First-principles data

Compound; Symmetry; Case; Theory; Remark; Result
Bi1 S2 Sb3 Te4; Cm; neutral point defect Bi_Te (site 3 of 4), 30-atom cell, from the pure elements; PET-OMAD-S+D3(BJ) (machine-learned potential); -; formation enthalpy 0.83 eV
Li3 P1 S1 Se3; Cm; -; SevenNet-0+D3(BJ) (machine-learned potential); -; "aggregate shear-wave velocity VS 1.263 km s⁻¹; Debye temperature derived from elastic moduli 154.5 K"
CaPd5; P6/mmm; Sr substituting for Ca, under +1.6% of biaxial strain in the (0001) plane, 1 in 6; r2SCAN meta-GGA; doubtful: it includes the strain energy of another functional's geometry; ΔE_sub -0.10 eV
Ga4 S1 Se3; Cm; isolated sheet, 4 layers; HSE06@PBE; -; computed VBM–CBM gap 2.08 eV